Computed values

According to DFT (LDA), VFeN2 [P-4m2] has an average DOS within approximately ±0.2 eV of the Fermi level of 0.925 states/eV per atom, a Fermi velocity averaged over the Fermi surface of 2.018 10⁵ m/s and a maximum atom-resolved spin moment of 0.000 μB. At the DFT (LDA) level, Sb7GaAs8 [Pm] shows a theoretical density of 6.612 g cm⁻³, an average nearest-neighbor distance ⟨dNN⟩ of 2.677 Å, a unit cell dimension a of 7.306 Å, a b of 3.998 Å, a unit cell dimension c of 13.48 Å and a conventional unit-cell parameter β of 104.0 deg. According to TPSS, KLuSeTe [Pmm2] has a calculated bandgap energy of 2.12 eV. According to r2SCAN+rVV10, Cr₃PPb [P4̄2₁m] (on the lattice of Cr3SnP) (remark: doubtful) has a net spin moment of 0.16 μB/atom.